Computed values

ruthenium diboride (Pmmn), yttrium substitutional on ruthenium (Y_Ru), 1 out of 8 | r2SCAN+SOC (remark: doubtful: it includes the strain energy of another functional's geometry) | energy of substitution 3.25 eV
Rb2LiAsO4 (Cmc2_1), fluorine substitutional on oxygen (F_O) (site 3 of 3), 1 out of 24 | DFT (LDA) (remark: doubtful: it includes the strain energy of another functional's geometry) | energy of substitution 0.37 eV
Mo2RuSe4 (P-1), Te substituting for Se (site 4 of 4), 1 in 16 | DFT-r2SCAN | energy of substitution 0.67 eV
MgW4Ir5 (P4/mmm), tantalum substitutional on tungsten (Ta_W) (site 1 of 2), 1 out of 16 | BEEF-vdW (remark: doubtful: it includes the strain energy of another functional's geometry) | energy of substitution -0.60 eV
silver thioarsenate (Pmn2_1), selenium substitutional on sulfur (Se_S) (site 1 of 3), 1 out of 16 | MACE-MPA-0 (machine-learned potential) | energy of substitution 0.04 eV
BaCa2Au2 (I4/mmm), cadmium substitutional on gold (Cd_Au), 1 out of 10 | r2SCAN+SOC (remark: doubtful: it includes the strain energy of another functional's geometry) | energy of substitution 1.20 eV
Cu2HgSiSe4 (Pmn2_1), thallium substitutional on mercury (Tl_Hg), 1 out of 4 | DFT-PBEsol | energy of substitution 0.36 eV
Ba5Ge2Bi (Fmmm), aluminum substitutional on germanium (Al_Ge), 1 out of 8 | DFT (LDA) (remark: doubtful: it includes the strain energy of another functional's geometry) | energy of substitution 1.34 eV
cobalt phosphoselenide (P2_1/c), sulfur substitutional on phosphorus (S_P), 1 out of 8 | DFT-r2SCAN | energy of substitution 0.61 eV
Cu2ZnSnSe4 (I-42m), Ir substituting for Cu, 1 in 8 | DFT-PBEsol (remark: doubtful) | energy of substitution 2.23 eV
CrPd2Au (P4/mmm), tungsten substitutional on chromium (W_Cr), 1 out of 8 | mBEEF (remark: doubtful: it includes the strain energy of another functional's geometry) | energy of substitution 0.50 eV
InGa3P2As2 (P-4m2), N substituting for P, 1 in 8 | r2SCAN+SOC | energy of substitution 1.46 eV
Mg4Zn3 (P6/mmm), cadmium substitutional on magnesium (Cd_Mg) (14-fold site), 1 out of 24 | PET-OMAD-S (machine-learned potential) | energy of substitution -0.06 eV
ordered ZrSnS2.5Se1.5 (P3m1), phosphorus substitutional on sulfur (P_S) (site 4 of 5), 1 out of 20 | HSE06+D3(BJ) (remark: doubtful: it includes the strain energy of another functional's geometry) | energy of substitution 3.09 eV
aluminium vanadate (C2/m), tin substitutional on vanadium (Sn_V), 1 out of 6 | DFT-HSE06 (remark: doubtful: it includes the strain energy of another functional's geometry) | energy of substitution 5.59 eV
SrPt2B (P3_212), phosphorus substitutional on boron (P_B), 1 out of 9 | r2SCAN+SOC (remark: doubtful: it includes the strain energy of another functional's geometry) | energy of substitution -1.57 eV